First-principles data

[r2SCAN+rVV10] triclinic C8H8NO9Pr (P-1) (remark: 4f levels left out): dE_g/dP = 7.8 meV/GPa, calculated volume deformation potential of the band gap a_V = -0.23 eV, calculated change in the smallest direct energy gap per unit volumetric strain = 0.03 eV, bulk modulus = 29.5 GPa
[r²SCAN] monoclinic MgPdGa3 (P2_1/c): Bader partial charge averaged over Mg sites = 1.55 e, Bader partial charge averaged over Pd sites = -1.09 e, Bader partial charge averaged over Ga sites = -0.15 e
[r2SCAN+rVV10] monoclinic Ag3Sn2GeTe6 (C2/m), Sn-119 Mossbauer data: δ_IS (Sn, rel. to CaSnO3 or SnO2) = 2.63 mm/s, ΔE_Q(Sn) = 0.05 mm/s, electric field gradient V_zz at Sn = -0.63 ×10²¹ V/m², EFG asymmetry parameter η at the Sn site = 0.43
[r²SCAN] tetragonal Ta2MoB2 (P4/mbm): imaginary part of the dielectric constant due to interband transitions at 3 eV = 21, imaginary part of the dielectric constant due to interband transitions at 5 eV = 14
[r2SCAN+U] rhombohedral CsBe2UCl8 (R-3): mean atomic volume = 27.6 Å3/atom
[r²SCAN] monoclinic BaMg3In2 (C2/m): L* = 81, a* = 3, CIE b* = -4, chroma C* = 5
[r²SCAN] orthorhombic KNbO3: Bader partial charge averaged over K sites = 0.84 e, Bader partial charge averaged over Nb sites = 2.85 e, Bader partial charge averaged over O sites = -1.23 e
[r²SCAN] monoclinic Sc3NiGe3 (C2/m): ħω_p = 2.56 eV, r.m.s. Fermi speed = 3.21 ×10⁵ m/s, interconnect figure of merit ρλ = 25.1 ×10⁻¹⁶ Ω m², minimum plasma frequency = 2.25 eV, largest principal plasma frequency = 3.09 eV, ρ_0λ along the best axis = 18.2 ×10⁻¹⁶ Ω m²